First-principles data

1. reaction [Bi(H2O)8]³⁺ + C3H4N2 ⇌ [Bi(C3H4N2)(H2O)7]³⁺ + H2O in aqueous solution, ligand, in any protonation state: imidazole: ωB97M-V/C-PCM//B3LYP-D4 with no outer waters (remark: the same calculation in ωB97M-V/SMD missed its lab check) log10 of the complex formation constant at 25 °C 7.3
2. CaF2 (space group Fm-3m, no. 225), N_F defect: hybrid DFT (HSE06) (remark: the carriers may be the host's own; a charge may not be stable; the host's gap may be too narrow) (3+/2+) CTL above the VBM 1.73 eV, (3+/2+) CTL below the CBM 7.71 eV
3. Au (space group Fm-3m), jump of one solute Nb atom into a neighboring Au vacancy, 2.92 Å jump with fractional vector 0, 0.5, 0.5: RPBE (remark: not checked against measurements; sensitive to the k-points; not relaxed in its magnetic state; may depend on the cell's size) migration energy Em 1.08 eV
4. gas-phase reaction HfCl3(NHiPr) → HfCl3(NH2) + propene: transition-state theory on ωB97M(2)//PBE0-D3(BJ) (remark: not checked against measurements) log10 k∞ (s⁻¹) at 200 °C -18.5, log10 k∞ (s⁻¹) at 300 °C -12.7, log10 k∞ (s⁻¹) at 400 °C -8.6